Computed values

With r2SCAN+rVV10, we obtain for a surface N atom (bonded to 4 Al; 2.4 Å below the surface's top heavy atom; one of 12 alike) of AlN(0001) with its top Al layer fully capped by OH and H2O in a 3:1 ratio (remark: the slab has an unscreened polarization field; the surface is metastable, as it has a lower form) a shortest N-Al bond distance of 1.86 Å and a max. N-Al bond distance of 1.90 Å.